{"compound": "ZrTi3S8", "space_group": "R-3m", "method": "SCAN", "remark": "doubtful: it includes the strain energy of another functional's geometry", "mixing energy relative to TiS2 and ZrS2 in the Fd-3m structure [meV per atom]": 10.03}
{"compound": "Zr3TiS8", "space_group": "R-3m", "method": "CAM-B3LYP", "remark": "doubtful: it includes the strain energy of another functional's geometry", "mixing energy relative to TiS2 and ZrS2 in the Fd-3m structure [meV per atom]": 10.69}